HSE06 on r²SCAN geometries gives a Ga atom (bonded to 4 O; 3.63 Å from the defect) at an O vacancy (charge +2; the missing O was bonded to 1 Ga and 2 Zn; nearest metals Ga at 2.3 Å, Zn at 2.4 Å, Zn at 2.9 Å, Ga at 2.9 Å and Ga at 3.1 Å) in amorphous Ga-Zn oxide (Ga:Zn = 1:1) (remark: such values missed their lab check; a learned potential made the glass) a ⁷¹Ga quadrupolar coupling constant C_Q of 14.6 MHz. LAK on r²SCAN geometries gives a Ga atom (bonded to 5 O and 1 H; to 6 O without the defect; 2.19 Å from the defect) at an O vacancy holding one H (charge -1; as H on metal; the missing O was bonded to 3 Ga; nearest metals Ga at 2.0 Å, Ga at 2.2 Å, Ga at 2.2 Å, Ga at 3.4 Å and In at 3.5 Å) in amorphous In-Ga-O with In:Ga = 1:5 (remark: such values missed their lab check; a learned potential made the glass; it may ionize in a larger cell; metals trap two of the electrons, and in HSE06 such forms are almost never as stable as charge +1) a ⁷¹Ga quadrupolar coupling constant C_Q of -15.1 MHz. HSE06 on r²SCAN geometries predicts that a Ga atom (bonded to 4 O; 2.43 Å from the defect) at interstitial H (charge -1; as a hydroxyl; nearest metals Ga at 2.4 Å, Ga at 2.5 Å, Ga at 2.7 Å, Ga at 2.8 Å and In at 3.2 Å) in amorphous In-Ga oxide (In:Ga = 1:2) (remark: such values missed their lab check; a learned potential made the glass; it may ionize in a larger cell; metals trap two of the electrons, and in HSE06 such forms are almost never as stable as charge +1) has a ⁷¹Ga quadrupolar coupling constant C_Q of 20.2 MHz. LAK on r²SCAN geometries gives a Ga atom (bonded to 4 O; 3.65 Å from the defect) at interstitial H (charge +1; as a hydroxyl; nearest metals Ga at 2.4 Å, Ga at 2.4 Å, Ga at 2.7 Å, In at 3.1 Å and Ga at 3.1 Å) in amorphous In-Ga-Zn oxide (In:Ga:Zn = 1:4:1) (remark: such values missed their lab check; a learned potential made the glass) a ⁷¹Ga quadrupolar coupling constant C_Q of 17.2 MHz. HSE06 on r²SCAN geometries gives a Ga atom (bonded to 5 O; 2.45 Å from the defect) at interstitial H (charge +1; as a hydroxyl; nearest metals Zn at 2.4 Å, Ga at 2.4 Å, Ga at 2.6 Å, Zn at 2.6 Å and Ga at 2.8 Å) in amorphous Ga-Zn oxide (Ga:Zn = 2:1) (remark: such values missed their lab check; a learned potential made the glass; includes a lasting rearrangement of the glass) a ⁷¹Ga quadrupolar coupling constant C_Q of 6.1 MHz. HSE06 on r²SCAN geometries predicts that a Ga atom (bonded to 4 O; 2.58 Å from the defect) at an O vacancy (charge +2; the missing O was bonded to 1 In and 2 Ga; nearest metals In at 1.9 Å, Ga at 2.5 Å, Ga at 2.6 Å, Ga at 3.0 Å and Ga at 3.3 Å) in amorphous In-Ga-Zn oxide (In:Ga:Zn = 2:3:1) (remark: such values missed their lab check; a learned potential made the glass) has a ⁷¹Ga quadrupolar coupling constant C_Q of 14.3 MHz. HSE06 on r²SCAN geometries predicts that a Ga atom (bonded to 4 O at 1.81 to 1.90 Å) (the lower in coupling of 2 such) in amorphous Ga-Zn oxide (Ga:Zn = 5:1) (defect-free, quenched sample 7) (remark: such values missed their lab check; a learned potential made the glass) has a ⁷¹Ga quadrupolar coupling constant C_Q of -17.7 MHz. r2SCAN meta-GGA gives a Ga atom (bonded to 4 O at 1.82 to 1.87 Å) in amorphous mixed oxide of indium, gallium and zinc in the atomic proportions 1:2:1 (pristine, quenched model 5) (remark: such values missed their lab check; a learned potential made the glass) a ⁷¹Ga quadrupolar coupling constant C_Q of 17.0 MHz and an electric-field-gradient (EFG) asymmetry η of 0.34. HSE06 on r²SCAN geometries gives a Ga atom (bonded to 5 O; 3.52 Å from the defect) at an O vacancy with one H 3.0 Å away (charge -1; as H on metal; the missing O was bonded to 3 Ga; the metals nearest to the vacant site are Ga at 1.0 Å, Ga at 1.8 Å, Ga at 2.5 Å, Ga at 3.0 Å and Ga at 3.2 Å) in amorphous form of Ga2O3 (remark: such values missed their lab check; a learned potential made the glass; metals trap two of the electrons; includes a lasting rearrangement of the glass) a ⁷¹Ga quadrupolar coupling constant C_Q of -23.1 MHz. r2SCAN meta-GGA gives a Ga atom (bonded to 4 O at 1.82 to 1.90 Å) in amorphous mixed oxide of indium, gallium and zinc in the atomic proportions 10:1:1 (pristine, quenched model 5) (remark: such values missed their lab check; a learned potential made the glass) a ⁷¹Ga quadrupolar coupling constant C_Q of 19.1 MHz and an electric-field-gradient (EFG) asymmetry η of 0.30. LAK on r²SCAN geometries predicts that a Ga atom (bonded to 5 O; 2.72 Å from the defect) at an O vacancy holding two H (charge +2; as one H on metal and a hydroxyl; the missing O was bonded to 2 In and 1 Ga; nearest metals Ga at 1.8 Å, In at 2.3 Å, In at 2.9 Å, In at 3.7 Å and Ga at 3.7 Å) in amorphous In-Ga-O with In:Ga = 1:1 (remark: such values missed their lab check; a learned potential made the glass) has a ⁷¹Ga quadrupolar coupling constant C_Q of -22.7 MHz. LAK on r²SCAN geometries gives a Ga atom (bonded to 4 O; 3.05 Å from the defect) at an O vacancy with one H 3.9 Å away (charge -1; as H on metal; the missing O was bonded to 1 Ga and 3 Zn; the metals nearest to the vacant site are Zn at 1.5 Å, Zn at 1.6 Å, Zn at 1.8 Å, Zn at 2.0 Å and Zn at 3.3 Å) in amorphous Ga-Zn-O with Ga:Zn = 1:2 (remark: such values missed their lab check; a learned potential made the glass; metals trap two of the electrons, and in HSE06 such forms are almost never as stable as charge +1) a ⁷¹Ga quadrupolar coupling constant C_Q of 17.4 MHz. LAK on r²SCAN geometries predicts that a Ga atom (bonded to 4 O; 3.96 Å from the defect) at an O vacancy holding one H (charge -1; as H on metal; the missing O was bonded to 2 In and 2 Zn; nearest metals In at 2.0 Å, Zn at 2.0 Å, In at 2.1 Å, Zn at 2.3 Å and Ga at 3.4 Å) in amorphous mixed oxide of indium, gallium and zinc in the atomic proportions 2:1:2 (remark: such values missed their lab check; a learned potential made the glass; it may ionize in a larger cell; metals trap two of the electrons, and in HSE06 such forms are almost never as stable as charge +1) has a ⁷¹Ga quadrupolar coupling constant C_Q of -18.6 MHz. LAK on r²SCAN geometries gives a Ga atom (bonded to 4 O; 3.20 Å from the defect) at interstitial H (charge +1; as a hydroxyl; nearest metals Ga at 2.4 Å, Zn at 2.4 Å, Zn at 2.5 Å, Ga at 2.6 Å and Zn at 2.7 Å) in amorphous Ga-Zn oxide (Ga:Zn = 1:5) (remark: such values missed their lab check; a learned potential made the glass) a ⁷¹Ga quadrupolar coupling constant C_Q of -14.3 MHz. r2SCAN meta-GGA predicts that a Ga atom (bonded to 4 O; 3.30 Å from the defect) at interstitial H (charge -1; as a hydroxyl; nearest metals In at 2.6 Å, In at 2.7 Å, In at 2.7 Å, In at 3.0 Å and In at 3.1 Å) in amorphous In-Ga-Zn oxide (In:Ga:Zn = 4:1:1) (remark: such values missed their lab check; a learned potential made the glass; it may ionize in a larger cell; metals trap two of the electrons, and in HSE06 such forms are almost never as stable as charge +1) has a ⁷¹Ga quadrupolar coupling constant C_Q of 16.4 MHz and an electric-field-gradient (EFG) asymmetry η of 0.29. r2SCAN meta-GGA predicts that a Ga atom (bonded to 4 O; 3.77 Å from the defect) at an O vacancy holding one H (charge +1; as H on metal; the missing O was bonded to 2 In and 1 Ga; nearest metals Ga at 1.8 Å, In at 2.2 Å, In at 2.3 Å, In at 3.6 Å and Ga at 3.7 Å) in amorphous mixed oxide of indium, gallium and zinc in the atomic proportions 3:2:1 (remark: such values missed their lab check; a learned potential made the glass) has a ⁷¹Ga quadrupolar coupling constant C_Q of 6.2 MHz and an electric-field-gradient (EFG) asymmetry η of 0.77. HSE06 on r²SCAN geometries predicts that a Ga atom (bonded to 4 O; 3.60 Å from the defect) at interstitial H (charge -1; as H on metal; nearest metals Zn at 1.6 Å, Ga at 1.8 Å, Zn at 2.9 Å, Ga at 3.0 Å and Ga at 3.3 Å) in amorphous mixed oxide of indium, gallium and zinc in the atomic proportions 1:1:2 (remark: such values missed their lab check; a learned potential made the glass; usually not the lowest form at this charge; includes a lasting rearrangement of the glass) has a ⁷¹Ga quadrupolar coupling constant C_Q of -11.9 MHz. LAK on r²SCAN geometries gives a Ga atom (bonded to 4 O; 3.50 Å from the defect) at an O vacancy (charge +2; the missing O was bonded to 1 Ga and 3 Zn; nearest metals Zn at 2.0 Å, Zn at 2.1 Å, Zn at 2.1 Å, Ga at 2.5 Å and Zn at 3.2 Å) in amorphous In-Ga-Zn oxide (In:Ga:Zn = 1:3:6) (remark: such values missed their lab check; a learned potential made the glass) a ⁷¹Ga quadrupolar coupling constant C_Q of 13.3 MHz. r2SCAN meta-GGA predicts that a Ga atom (bonded to 4 O; 3.25 Å from the defect) at an O vacancy (charge 0; the missing O was bonded to 2 Ga and 1 Zn; nearest metals Ga at 1.7 Å, Ga at 1.7 Å, Zn at 2.8 Å, Ga at 3.2 Å and Ga at 3.3 Å) in amorphous mixed oxide of indium, gallium and zinc in the atomic proportions 1:3:2 (remark: such values missed their lab check; a learned potential made the glass; the sign means little, as η is near 1) has a ⁷¹Ga quadrupolar coupling constant C_Q of -7.7 MHz and an electric-field-gradient (EFG) asymmetry η of 0.93.